We ran PBE0-D3(BJ) on the gas-phase reaction TeMe(SiH3) → TeMe + SiH3 and found that its Te-Si bond length to the leaving ligand in the reactant is 2.484 angstrom, its overall Wiberg-Mayer bond order between the leaving ligand and the rest of the complex is 1.05, its relaxed bond force constant k_relaxed for the bond that dissociates is 171 N/m, its QTAIM charge of the leaving ligand in the reactant is 0.42 e and its ΔE_elec for dissociation into unrelaxed fragments is 288 kJ mol⁻¹.
When the gas-phase reaction TeMe(SiMe3) → TeMe + SiMe3 is calculated with PBE0-D3(BJ), the Te-Si bond length to the leaving ligand in the reactant is 2.508 angstrom, the overall Wiberg-Mayer bond order between the leaving ligand and the rest of the complex is 0.96, the relaxed bond force constant k_relaxed for the bond that dissociates is 157 N/m, the QTAIM charge of the leaving ligand in the reactant is 0.51 e and the ΔE_elec for dissociation into unrelaxed fragments is 304 kJ mol⁻¹.